Calculated properties

Compound & Space group & Functional & Self-trapped hole (STH) binding energy [eV] & ε$_{STH}$ − ε$_{VBM}$ [eV] \\
\hline
Na$_{2}$Se$_{2}$O$_{5}$ & P2$_{1}$/m, No. 11 & r²SCAN & 0.60 & 1.64 \\